crystal, system, method, shortest distance from the molecule's Hf to the surface's Ru [angstrom], shortest distance from the molecule's Cl to the surface's Ru [angstrom], largest Hf-Cl bond stretch on adsorption [%], net Bader charge of the adsorbed molecule [e]
clean (0001) surface of ruthenium, "HfCl4 adsorbed, 1.01 nm² cell", r2SCAN+rVV10, 2.54, 2.45, 10, -0.32